[r2SCAN+rVV10 in VASP] GaMe3 adsorbed on AlN(0001), with three F for every four top Al atoms, coverage 1.00 per nm², intact (remark: not checked against measurements; the slab has an unscreened polarization field; at best metastable, as a reacted form is lower in r2SCAN+rVV10; a bond of the surface opens): adsorption energy, defined as E(adsorbate/surface) − E(surface) − E(free adsorbate) = -2.52 eV